With rev-vdW-DF2, we obtain for HCOOH adsorbed on the (0001) surface of ruthenium precovered with 0.6 p-cymene per nm² (1.59 nm² cell, cymene: p-cymene) (remark: this method missed its lab check on clean surfaces; the clean surface's cell may differ in width) an adsorption energy penalty vs. the clean surface (positive = weaker binding) of 0.05 eV.
Calculations on NH2(ads) on Mo(110) with an initial acetylacetonate coverage of 2.3 per nm² (1.75 nm² cell, acac: acetylacetonate) with RPBE//rev-vdW-DF2 (remark: the same calculation in rev-vdW-DF2 missed its lab check on clean surfaces; the layer rearranges into a lower form than its reference; the clean surface's cell may differ in width) yield an adsorption energy penalty vs. the clean surface (positive = weaker binding) of 0.30 eV.
With optB88-vdW//rev-vdW-DF2, we obtain for CH3O adsorbed on Rh(111) precovered with 1.9 (Cp) per nm² (1.57 nm² cell) (remark: the same calculation in rev-vdW-DF2 missed its lab check on clean surfaces; the clean surface's cell may differ in width) an adsorption energy penalty vs. the clean surface (positive = weaker binding) of 0.14 eV.
With optB88-vdW//rev-vdW-DF2, we obtain for CH2 on Ir(111) at an initial Cp coverage of 1.9 nm⁻² (in-plane cell area 1.61 nm²) (remark: the same calculation in rev-vdW-DF2 missed its lab check on clean surfaces; an adsorbed state may be short-lived; the layer has a lower arrangement that the search missed; the clean surface's cell may differ in width) an adsorption energy penalty vs. the clean surface (positive = weaker binding) of 0.06 eV.